Simulation summary

r²SCAN gives form II of the (21-30) grain boundary in Ru a γ_GB of 1.92 J m-2, a grain boundary expansion of 0.256 angstrom and a grain boundary specific resistivity of 1.057 fΩ m². PET-MAD (a learned potential) gives oxygen on Co(0001), after 3 L of O2 at 350 K an E_ads of the last O atoms of -3.26 eV and a ⟨E_ads(O)⟩ of -3.82 eV. HSE gives S migration along the Si¹⁺–O–Si⁴⁺ path at the Si(110)/SiO2 interface (model C, crossing 10, ∠Si–O–Si = 135°) a formation energy referenced to the atom in crystalline Si of 0.904 eV, a reaction energy of the hop of 0.269 eV and a diffusion barrier of 0.873 eV. PET-MAD (a learned potential) predicts that a Σ9(221) iridium bicrystal with sulfur occupying grain-boundary interstice 1 has a per-defect segregation energy of -1.01 eV, a γ_GB of 0.438 J m-2 and a grain boundary expansion of 0.634 angstrom. BEEF-vdW (Quantum ESPRESSO) gives O2 on O-covered Rh(111) (θ_O = 1/2 ML) a ΔE‡(O2 dissociation) of 0.32 eV, an O2 adsorption energy (dissociative) of -1.31 eV and a WF before O2 adsorption of 6.55 eV. a tunnelling model on r2SCAN (VASP, relaxed) predicts that the arsenic impurity occupying germanium site 12, surrounded by 7 Ti, in an amorphous Ti0.50Ge0.50 contact layer on germanium (sample 2) has a log10 of the specific contact resistivity in Ω·cm² of -9.30. r2SCAN (CP2K, relaxed) gives Se diffusion in a-SiO2 via the Si⁴⁺–O–Al path with Al replacing Si⁴⁺ (model B, across 2, ∠Si–O–Si = 117°) a formation energy referenced to the atom in crystalline Si of -0.0378 eV and a reaction energy of the hop of -1.43 eV. r2SCAN (VASP, relaxed) gives the tin impurity occupying silicon site 9, surrounded by 8 Ti, in an amorphous Ti0.62Si0.38 contact layer on silicon (sample 2) a segregation energy relative to the bulk of 0.14 eV, an electron Schottky barrier shift Δφ_Bn of -0.000516 eV and a ΔV on dopant incorporation of 7.00 Å³.